Calculated properties

Task: estimate the PBEsol, Reuss's bound at 300 K result for rhombohedral Ti2CH (R-3m, #166).
Answer: PBEsol Reuss bulk modulus K_R at 300 K 158 GPa